PBEsol gives HgMg3Te2Se2 (Amm2) a volume of 30.1 Å³/atom. r²SCAN predicts that Pb3Se2Te (No. 164) has a volume of 31.2 Å³/atom.